Computed values

(010) Sr₃In₂Ge surface (Cmcm) by r²SCAN+rVV10 -> specific surface energy 0.5 J m⁻²
(110) ordered InSb₀.₂₅P₀.₇₅ surface (P4̄3m) by r²SCAN+rVV10 -> specific surface energy 0.7 J m⁻²
Ga2Se5 (C2/m), (20-1) surface by r²SCAN+rVV10 -> specific surface energy 0.1 J m⁻²
TiFe7 (Im-3m), (110) surface by DFT-r2SCAN -> specific surface energy 2.4 J m⁻²
(301) Bi₃SbSe₆ surface (P2₁/m) by r²SCAN+rVV10 -> specific surface energy 0.3 J m⁻²
(111) Y₃ScO₆ surface (Ia3̄) by DFT-r2SCAN -> specific surface energy 1.1 J m⁻²
(001) Sc₃Ti₂N₄ surface (C2/m) by DFT-r2SCAN -> specific surface energy 2.3 J m⁻²
(310) zircon-type ScPO₄ surface by DFT-r2SCAN -> specific surface energy 0.9 J m⁻²